Computed values

We ran r²SCAN+rVV10 on a cubic calcium telluride (100)/trigonal SrMg2As2(0001) junction and found that its work of separation W_sep is 0.498 J/m2, its shortest distance across the interface is 2.92 angstrom and its interface dipole is -0.0336 eV.

We ran r²SCAN+rVV10 on P63/mmc Ti2GaN(0001) on P63/mmc WSe2(0001) (remark: this method failed a lab check: work of separation) and found that its work of separation W_sep is 1.59 J/m2.

When a cubic chromium nitride (100)/orthorhombic barium metasilicate (001) junction is calculated with r²SCAN+rVV10, the work of separation W_sep is 0.909 J/m2, the shortest distance across the interface is 2.07 angstrom and the interface dipole is 1.70 eV.

We ran r²SCAN+rVV10 on a cubic strontium sulfide (100)/orthorhombic ruthenium diphosphide (101) junction and found that its work of separation W_sep is 0.867 J/m2, its shortest distance across the interface is 2.63 angstrom and its interface dipole is -1.84 eV.

We ran r²SCAN+rVV10 on a cubic cesium(111)/hexagonal molybdenum disulfide (0001) junction (remark: this method failed a lab check: work of separation) and found that its work of separation W_sep is 0.562 J/m2.

We ran r²SCAN+rVV10 on a trigonal hafnium ditelluride (0001)/orthorhombic zirconium disilicide (001) junction and found that its work of separation W_sep is 0.645 J/m2, its shortest distance across the interface is 2.98 angstrom and its ΔΦ (HfTe2 relative to ZrSi2) is 0.388 eV.

When ruthenium(0001)/tantalum nitride (10−10) (tungsten carbide structure) is calculated with r²SCAN+rVV10, the work of separation W_sep is 2.80 J/m2, the min(W_sep, 2γ_metal) is 2.80 J/m2, the equilibrium contact angle is 97.9 degrees and the interfacial spacing d is 1.97 angstrom.

We ran r²SCAN+rVV10 on an orthorhombic indium(I) iodide (001)/tetragonal yttrium orthovanadate (100) junction and found that its work of separation W_sep is 0.601 J/m2, its shortest distance across the interface is 2.37 angstrom and its interface dipole is 0.121 eV.

When an orthorhombic Ag3Sn(001)/cubic magnesium oxide (100) junction is calculated with r²SCAN+rVV10 (remark: this method failed a lab check: work of separation), the work of separation W_sep is 0.584 J/m2.

When P63/mmc Mg(0001) on Pm-3m KTaO3(110) is calculated with r²SCAN+rVV10 (remark: this method failed a lab check: work of separation), the work of separation W_sep is 1.12 J/m2.

When a hexagonal manganese antimonide (10-10)/cubic strontium sulfide (100) junction is calculated with r²SCAN+rVV10 (remark: this method failed a lab check: work of separation), the work of separation W_sep is 0.322 J/m2.

When a cubic lead selenide (100)/tetragonal copper aluminum ditelluride (110) junction, fit 3 is calculated with r²SCAN+rVV10, the work of separation W_sep is 0.463 J/m2, the shortest distance across the interface is 2.41 angstrom and the interface dipole is -0.905 eV.

When a cubic aluminum(100)/rhombohedral CaSnF6(01-12) junction is calculated with r²SCAN+rVV10 (remark: this method failed a lab check: work of separation), the work of separation W_sep is 0.275 J/m2.

When a cubic cesium fluoride (100)/trigonal beryllium fluoride (10-11) junction is calculated with r²SCAN+rVV10, the work of separation W_sep is 0.631 J/m2, the shortest distance across the interface is 1.48 angstrom and the interface dipole is -1.76 eV.

When a hexagonal V2GaC(0001)/orthorhombic zinc silicon nitride (120) junction is calculated with r²SCAN+rVV10 (remark: this method failed a lab check: work of separation), the work of separation W_sep is 3.86 J/m2.

When P-3m1 MgI2(0001) on Fddd RuGa2(001) is calculated with r²SCAN+rVV10, the work of separation W_sep is 0.304 J/m2, the shortest distance across the interface is 3.24 angstrom and the interface dipole is -0.704 eV.